Simulation summary

At the r²SCAN+rVV10 level, CrSnSe₂ in P2₁/m, #11 shows a band centre from the Fermi level (filled shells, Se 4p) of -3.12 eV.

According to r²SCAN+rVV10, CaLa₂ScTe₄ in P2/m, #10 has a band centre from the Fermi level (filled shells, Te 5s) of -12.38 eV, an electrons per atom (filled shells, Te 5p) of 4.7 and a band centre from the Fermi level (filled shells, Te 5p) of -4.07 eV.

At the r²SCAN level, CuAmSe₂ in P3m1, #156 shows a band centre from the Fermi level (filled shells, Se 4p) of -2.97 eV.

According to r²SCAN+rVV10, AgInBr5 in C2/c has a band centre from the Fermi level (filled shells, Br 4p) of -2.02 eV.

At the r²SCAN+rVV10 level, La₄BiTe₃ in Cmmm, #65 shows a band centre from the Fermi level (filled shells, Bi 6p) of -2.45 eV, an electrons per atom (filled shells, Te 5s) of 1.6, a band centre from the Fermi level (filled shells, Te 5s) of -12.25 eV, an electrons per atom (filled shells, Te 5p) of 4.4 and a band centre from the Fermi level (filled shells, Te 5p) of -4.02 eV.

According to r²SCAN+rVV10, CaLa₂As₃ in P-3m1, #164 has a band centre from the Fermi level (filled shells, As 4p) of -1.06 eV.

According to r²SCAN+rVV10, La₂GeTe in Pmmn, #59 has a band centre from the Fermi level (filled shells, Ge 4p) of -0.77 eV, an electrons per atom (filled shells, Te 5s) of 1.6, a band centre from the Fermi level (filled shells, Te 5s) of -11.29 eV, an electrons per atom (filled shells, Te 5p) of 4.5 and a band centre from the Fermi level (filled shells, Te 5p) of -3.03 eV.

According to r²SCAN+rVV10, GdCCl in C2/m, #12 has a band centre from the Fermi level (filled shells, Cl 3p) of -5.09 eV.

At the r²SCAN+rVV10 level, La₆PTe₅ in C2/m, #12 shows a band centre from the Fermi level (filled shells, Te 5s) of -12.09 eV, an electrons per atom (filled shells, Te 5p) of 4.4 and a band centre from the Fermi level (filled shells, Te 5p) of -3.83 eV.

According to r²SCAN, SnV₄Se₈ in C2/m, #12 has a band centre from the Fermi level (filled shells, Se 4p) of -3.12 eV.

According to r²SCAN+rVV10, Y₈Bi₃SbTe₄ in R-3m, #166 has a band centre from the Fermi level (filled shells, Te 5p) of -4.53 eV.

According to r²SCAN+rVV10, Sn₆PSe₃S₂ in C2/m, #12 has a band centre from the Fermi level (filled shells, Se 4p) of -3.43 eV, an electrons per atom (filled shells, S 3p) of 4.6 and a band centre from the Fermi level (filled shells, S 3p) of -3.67 eV.

According to r²SCAN+rVV10, La6BiAs3Te2 in C2/m has a band centre from the Fermi level (filled shells, Te 5s) of -11.89 eV, an electrons per atom (filled shells, Te 5p) of 4.4 and a band centre from the Fermi level (filled shells, Te 5p) of -3.61 eV.

According to r²SCAN, Th₂B₂C₃ in Pnnm, #58 has a band centre from the Fermi level (filled shells, C 2p) of -3.29 eV.

At the r²SCAN+rVV10 level, Cs₂Pu₃Se₆ in C2/m, #12 shows a band centre from the Fermi level (filled shells, Se 4p) of -2.37 eV.

According to r²SCAN, GaRh₅S₈ in F-43m, #216 has a band centre from the Fermi level (filled shells, S 3p) of -4.47 eV.

According to r²SCAN+rVV10, Zr₂AsS₂ in R-3m, #166 has a band centre from the Fermi level (filled shells, S 3p) of -3.69 eV.

According to r²SCAN+rVV10, Y₈SbP₃Te₄ in R-3m, #166 has a band centre from the Fermi level (filled shells, P 3p) of -3.37 eV, an electrons per atom (filled shells, Te 5s) of 1.6, a band centre from the Fermi level (filled shells, Te 5s) of -12.35 eV, an electrons per atom (filled shells, Te 5p) of 4.6 and a band centre from the Fermi level (filled shells, Te 5p) of -3.98 eV.

According to r²SCAN, BaYNi₂P₂ in P-3m1, #164 has a band centre from the Fermi level (filled shells, P 3p) of -3.45 eV.

At the r²SCAN+rVV10 level, La₆IrP₂S₃ in C2/m, #12 shows a band centre from the Fermi level (filled shells, P 3p) of -2.49 eV, an electrons per atom (filled shells, S 3p) of 4.6 and a band centre from the Fermi level (filled shells, S 3p) of -4.27 eV.

At the r²SCAN level, ScCoBC in P4/nmm, #129 shows a band centre from the Fermi level (filled shells, C 2p) of -2.95 eV.

At the r²SCAN+rVV10 level, Ba₅Al₄Bi₅ in P4nc, #104 shows a band centre from the Fermi level (filled shells, Bi 6p) of -1.53 eV.

At the r²SCAN+rVV10 level, Ag₂MnAlSe₄ in I-4, #82 shows a band centre from the Fermi level (filled shells, Se 4p) of -2.90 eV.

At the r²SCAN+rVV10 level, RbEuS₂ in R-3m, #166 shows a band centre from the Fermi level (filled shells, S 3p) of -1.51 eV.